## corundum (Al$_2$O$_3$), Nb$_{\mathrm{Al}}$ center, net spin 2 μB at charge 0 and 3 μB at charge -1
DD-r2SCAN + one-dimensional multiphonon theory with HSE06 coupling results
remark: such values missed their lab check badly, and real capture can be far faster
direct multiphonon electron capture cross-section at 300 K, charge state 0: 3.3e-20 cm²